First-principles data

Within r2SCAN with HSE06 band edges, Ba_Si in α-trisilicon tetranitride (on the 6c site with fractional coordinates (0.08, 0.51, 0)) (remark: further charges may be stable) is found to have a N_unpaired (q = 0) of 0.00, a N_unpaired (q = -1) of 1 and a N_unpaired (q = -2) of 0.00.